Simulation summary

[r²SCAN+rVV10] Ba4OI6 [P6_3mc]: bulk over shear modulus = 2.25, longitudinal sound speed = 2.84 km/s, transverse sound speed = 1.50 km/s, mean sound speed = 1.68 km/s, Debye temperature = 147 K, minimum lattice thermal conductivity = 0.28 W/(m K)
[r²SCAN+U+rVV10] Tl2MnF5·H2O [Cmcm]: bulk over shear modulus = 2.48, longitudinal sound speed = 2.93 km/s, transverse sound speed = 1.50 km/s, mean sound speed = 1.68 km/s, Debye temperature = 209 K, minimum lattice thermal conductivity = 0.57 W/(m K)
[DFT (r2SCAN)] ScRh2Si3 [I4/mmm] (remark: metallic, and in good metals electrons carry most of the heat): bulk over shear modulus = 2.51, longitudinal sound speed = 6.52 km/s, transverse sound speed = 3.33 km/s, mean sound speed = 3.73 km/s, Debye temperature = 441 K, minimum lattice thermal conductivity = 1.2 W/(m K)
[DFT (r2SCAN)] Ba3In2O5Se [P4/mmm]: bulk over shear modulus = 2.13, longitudinal sound speed = 4.54 km/s, transverse sound speed = 2.44 km/s, mean sound speed = 2.73 km/s, Debye temperature = 304 K, minimum lattice thermal conductivity = 0.74 W/(m K)
[DFT (r2SCAN)] BaPtF6 (barium hexafluoroplatinate) [R-3]: bulk over shear modulus = 1.70, longitudinal sound speed = 3.51 km/s, transverse sound speed = 2.02 km/s, mean sound speed = 2.24 km/s, Debye temperature = 275 K, minimum lattice thermal conductivity = 0.72 W/(m K)
[DFT (r2SCAN)] YRhSn2 [Cmcm] (remark: metallic, and in good metals electrons carry most of the heat): bulk over shear modulus = 2.59, longitudinal sound speed = 4.29 km/s, transverse sound speed = 2.17 km/s, mean sound speed = 2.43 km/s, Debye temperature = 259 K, minimum lattice thermal conductivity = 0.62 W/(m K)
[DFT (r2SCAN)] SrIrPdGa2 [P4/nmm] (remark: metallic, and in good metals electrons carry most of the heat): bulk over shear modulus = 2.88, longitudinal sound speed = 4.01 km/s, transverse sound speed = 1.95 km/s, mean sound speed = 2.19 km/s, Debye temperature = 243 K, minimum lattice thermal conductivity = 0.61 W/(m K)
[DFT (r2SCAN)] Sc4SiCBi [Cmcm] (remark: metallic, and in good metals electrons carry most of the heat): bulk over shear modulus = 1.66, longitudinal sound speed = 5.59 km/s, transverse sound speed = 3.23 km/s, mean sound speed = 3.59 km/s, Debye temperature = 392 K, minimum lattice thermal conductivity = 0.90 W/(m K)